At the r2SCAN level, an O atom (bonded to 2 In and 1 Zn; 3.42 Å from the defect) at interstitial H (charge +1; as a hydroxyl; nearest metals Zn at 2.4 Å, Zn at 2.5 Å, In at 2.5 Å, Zn at 2.5 Å and Ga at 2.6 Å) in amorphous 5:1:6 indium-gallium-zinc oxide (remark: such values missed their lab check; a learned potential made the glass) shows a quadrupole coupling C_Q of ¹⁷O of 4.21 MHz and a field-gradient asymmetry η of 0.70.